H_i in a-Ga-Zn-O (Ga:Zn = 1:5), 150-atom model no. 1 | r2SCAN + transition-state theory (remark: a learned potential made the glass; not checked against measurements) | ratio of proton to deuteron diffusivity at 100 °C 1.7 | ratio of proton to deuteron diffusivity at 200 °C 1.5 | ratio of proton to deuteron diffusivity at 300 °C 1.4 | ratio of proton to deuteron diffusivity at 400 °C 1.3